## rutile-type IrO$_{2}$, (110) facet, 9.5 Å film
DFT-PBEsol results
surface energy: 1.7 J/m²

## Ni2B (space group I4/mcm), (101) surface, 8.1 Å film
MACE-MPA-0 (machine-learned potential) results
surface energy: 2.8 J/m²

## L10 FeNi (space group P4/mmm), (110) surface, 5.2 Å film
DFT-PBEsol results
surface energy: 2.7 J/m²

## monoclinic ZrO$_{2}$, (001) facet, 7.8 Å film
RPBE results
remark: doubtful: it includes the strain energy of another functional's geometry
surface energy: 0.9 J/m²
lab value: ZrO2 (monoclinic, P21/c): mean surface energy 3.4 J/m² (surface enthalpy, anhydrous surface, averaged over facets, calorimetry on nanoparticles)

## orthorhombic ZrTiN$_{2}$ (space group Pmmn), (010) facet, 4.4 Å film
DFT-PBEsol results
surface energy: 1.5 J/m²

## orthorhombic LaScO$_{3}$ (space group Pnma), (001) facet, 8.5 Å film
DFT-PBE results
remark: doubtful: it includes the strain energy of another functional's geometry
surface energy: 1.1 J/m²

## chalcopyrite MgSiAs$_{2}$, (110) facet, 10.5 Å film
DFT-PBE results
surface energy: 0.6 J/m²

## trigonal ZrTi$_{2}$N$_{3}$ (space group P$\bar{3}$m1), (10$\bar{1}$0) facet, 10.6 Å film
PET-OMat-S (machine-learned potential) results
surface energy: 2.4 J/m²

## MnFe (space group P4/mmm), (110) surface, 10.3 Å film
DFT-PBEsol results
remark: doubtful
surface energy: 3.8 J/m²

## TiAl (space group Pmmm), (110) surface, 4.7 Å film
DFT (LDA) results
remark: doubtful: it includes the strain energy of another functional's geometry
surface energy: 1.6 J/m²

## orthorhombic AgInS$_{2}$, (110) facet, 10.6 Å film
DFT-PBEsol results
surface energy: 0.5 J/m²

## tetragonal GePb$_{2}$ (space group I$\bar{4}$m2), (100) facet, 4.7 Å film
PET-OMAD-S (machine-learned potential) results
surface energy: 0.3 J/m²

## tetragonal GeAs, (100) facet, 13.1 Å film
AM05 results
remark: doubtful: it includes the strain energy of another functional's geometry
surface energy: 0.7 J/m²

## orthorhombic InSb (space group Pmmn), (010) facet, 6.0 Å film
DFT-PBE results
surface energy: 0.1 J/m²

## rhombohedral NaYO$_{2}$ (space group R$\bar{3}$m), (11$\bar{2}$0) facet, 5.1 Å film
MACE-MPA-0 (machine-learned potential) results
surface energy: 1.5 J/m²

## tetragonal InAl$_{2}$Sb$_{3}$ (space group I$\bar{4}$m2), (100) facet, 11.1 Å film
r²SCAN+D4 results
remark: doubtful: it includes the strain energy of another functional's geometry
surface energy: 0.7 J/m²

## rhombohedral MgSnN$_{2}$ (space group R3m), (11$\bar{2}$0) facet, 10.1 Å film
MACE-MPA-0 (machine-learned potential) results
surface energy: 1.4 J/m²

## 4H-Ag (space group P63/mmc), (0001) surface, 16.7 Å film
MEAM (force field) results
surface energy: 0.8 J/m²
lab value: Ag (Fm-3m): mean surface energy 1.14 J/m²

## fcc Yb, (001) facet, 21.5 Å film
LAK results
remark: doubtful: it includes the strain energy of another functional's geometry
surface energy: 0.5 J/m²

## tetragonal ScAlN$_{2}$ (space group P4/mmm), (110) facet, 4.3 Å film
DFT-r2SCAN results
remark: doubtful: it includes the strain energy of another functional's geometry
surface energy: 1.2 J/m²

## monoclinic W$_{4}$Mo (space group C2/m), (110) facet, 4.2 Å film
DFT-r2SCAN results
remark: doubtful: it includes the strain energy of another functional's geometry
surface energy: 3.5 J/m²

## cubic TlAs (space group F$\bar{4}$3m), (110) facet, 9.0 Å film
DFT-r2SCAN results
remark: doubtful: it includes the strain energy of another functional's geometry
surface energy: 0.4 J/m²

## rhombohedral PbCdTe$_{2}$ (space group R$\bar{3}$m), (11$\bar{2}$0) facet, 6.7 Å film
DFT-PBE results
surface energy: 0.3 J/m²

## orthorhombic ZrTiSi$_{4}$ (space group Amm2), (010) facet, 9.0 Å film
DFT-PBEsol results
surface energy: 2.1 J/m²

## MgZnSe2 (space group R3m), (11-20) surface, 12.4 Å film
DFT (LDA) results
remark: doubtful: it includes the strain energy of another functional's geometry
surface energy: 0.5 J/m²

## monoclinic InAl$_{6}$ (space group C2/m), (100) facet, 4.7 Å film
PBE+D2 results
remark: doubtful: it includes the strain energy of another functional's geometry
surface energy: 1.1 J/m²

## PtCoOSe (space group R3m), (11-20) surface, 7.9 Å film
MACE-MPA-0 (machine-learned potential) results
surface energy: 0.2 J/m²

## monoclinic CoNiGeSi (space group P2$_{1}$), (100) facet, 9.2 Å film
PET-OMat-S (machine-learned potential) results
surface energy: 1.1 J/m²

## orthorhombic Li$_{2}$Mg (space group Cmcm), (100) facet, 12.2 Å film
SevenNet-l3i5 (machine-learned potential) results
surface energy: 0.4 J/m²

## orthorhombic HfTiSi$_{2}$ (space group Pmc2$_{1}$), (010) facet, 15.4 Å film
DFT-PBE results
surface energy: 2.4 J/m²

## body-centered cubic Mo, (001) facet, 9.5 Å film
PW91 results
remark: doubtful: it includes the strain energy of another functional's geometry
surface energy: 3.1 J/m²
lab value: Mo (bcc, Im-3m): mean surface energy 2.2 J/m²

## orthorhombic Fe$_{2}$PtPd (space group Pmmm), (110) facet, 8.7 Å film
MACE-MPA-0 (machine-learned potential) results
surface energy: 1.6 J/m²